{"compound": "interstitial O in amorphous In-Ga-Zn oxide (In:Ga:Zn = 2:1:2)", "system": "mean over sites", "method": "HSE06 + transition-state theory with r²SCAN prefactors", "remark": "a learned potential made the glass; not checked against measurements; it may sooner change its charge at some sites; a lower hop is often missed", "log10 of the lowest-barrier hop rate per second, charge -2, spare oxide ion moving on, at 100 °C": 4.7, "log10 of the lowest-barrier hop rate per second, charge -2, spare oxide ion moving on, at 250 °C": 7.0, "log10 of the lowest-barrier hop rate per second, charge -2, spare oxide ion moving on, at 400 °C": 8.2}
{"compound": "Sc in place of one Ni atom 4.0 Å below the ferromagnetic Ni(111) surface", "method": "r²SCAN+rVV10 on rescaled rev-vdW-DF2 geometries", "remark": "the same calculation in rev-vdW-DF2 missed its lab check on pure metals", "substitution energy of Sc for Ni relative to solid Sc and ferromagnetic bulk Ni [eV]": -0.60}
{"compound": "bare Cu(110)", "system": "ordered monolayer of the phosphonic acid C4H11O3P (R-PO(OH)2 → RPO3H* + ½ H2, R = butyl), 3.72 molecules per nm², 1 per cell", "method": "BEEF-vdW on rev-vdW-DF2 geometries", "remark": "not checked against measurements; a thicker slab binds a little more weakly", "per-molecule reaction energy ΔEr (from the uncoated surface and gaseous reactant, ΔEr < 0 favorable) [eV]": -1.67}
{"compound": "vitreous Hf2Si2O5N2", "system": "reaction Hf-O + NH3 → Hf-NH2 + H-O of one molecule with one Hf-O bond, attack on Hf (linked to 5 O, 2 N) with O leaving (linked to 1 Si, 2 Hf, at 87° and 108° to the breaking bond), for one representative linkage of 2.33 Å", "method": "PBE0-D3(BJ) on r²SCAN+rVV10 geometries", "remark": "a learned potential made the glass; the attacked bond doesn't fully break", "calculated supercell bandgap at the Γ point in the transition state [eV]": 5.15, "calculated product-state energy gap of the cell at the Gamma point [eV]": 5.17}
{"compound": "layered hexagonal (held flat) Al0.75Sc0.25N with C on 4.17% of the anion sites and O on 4.17% of the anion sites", "system": "stress-free, one quasi-random Al36Sc12C2N44O2 cell", "method": "r2SCAN", "remark": "not checked against measurements", "energy relative to the wurtzite phase [meV per formula unit]": 122.3}
{"compound": "clean Mo(110) surface", "system": "band of the rock of CH3 bonded to Mo and Si (mixed with the rock of CH3 bonded to Si; the highest in wavenumber of 3 such; one mode per cell) at the reacting site after the step SiMe3(NMe2) → SiMe3* + NMe2*, A_cell = 1.1 nm²", "method": "PBEsol", "remark": "such values missed their lab check in r2SCAN+rVV10; the product may have lower forms", "ν̃_harm [cm^-1]": 828}
{"compound": "BiSbTe3", "space_group": "#10", "system": "Si substitutional on Sb, ordered phase of the alloy", "method": "r²SCAN+rVV10", "Si–Te nearest-neighbour bond length for charge +1 [angstrom]": 2.55, "off-center distance of the Si dopant, charge state +1 [angstrom]": 0.76, "Si–Te nearest-neighbour bond length for charge -1 [angstrom]": 2.78, "off-center distance of the Si dopant, charge state -1 [angstrom]": 0.02}
{"compound": "InGaZnO4 (amorphous, quench rate = 3 K/ps)", "system": "O atom (bonded to 1 In, 1 Ga and 1 Zn; 2.82 Å from the defect) at an O vacancy holding one H (charge -1; as H on metal; the missing O was bonded to 1 In, 1 Ga and 1 Zn; nearest metals Zn at 1.7 Å, In at 2.0 Å, Ga at 2.6 Å, Ga at 3.4 Å and Ga at 3.6 Å)", "method": "LAK on r²SCAN geometries", "remark": "such values missed their lab check; a learned potential made the glass; metals trap two of the electrons, and in HSE06 such forms are almost never as stable as charge +1", "¹⁷O quadrupolar coupling constant C_Q [MHz]": 3.61}